formula	space group	functional	theoretical largest eigenvalue gap in the neighborhood of the Fermi level [eV]	theoretical energy gap between occupied and unoccupied states [eV]
Ga<sub>7</sub>AlAs<sub>8</sub>	R3, No. 146	ωB97X	3.757	3.757